| Crystal | Space group | System | Theory | Remark | Result |
|---|---|---|---|---|---|
| cubic Ta2CrFe | Fm-3m, cubic | neutral vacant Cr site (Va_{Cr}), cell size N_atoms = 32 | DFT (PBEsol) | - | average DOS within approximately ±0.4 eV of the Fermi level 0.678 states/eV per atom |
| orthorhombic Ag4Zn3 | Cmmm, orthorhombic | neutral vacant Zn site (Va_{Zn}), cell size N_atoms = 28 | hybrid DFT (HSE06) | - | average DOS within approximately ±0.4 eV of the Fermi level 0.263 states/eV per atom |
| Pd3Au5 | Cmmm | - | hybrid DFT (HSE06) | - | average DOS within approximately ±0.4 eV of the Fermi level 0.286 states/eV per atom |
| tetragonal YUO4 | I4_1/amd, tetragonal | neutral interstitial Li (Li_{i}), cell size N_atoms = 24 | LDA+U | doubtful | average DOS within approximately ±0.4 eV of the Fermi level 0.126 states/eV per atom; electron spin polarization in an energy window around EF 97.58 % |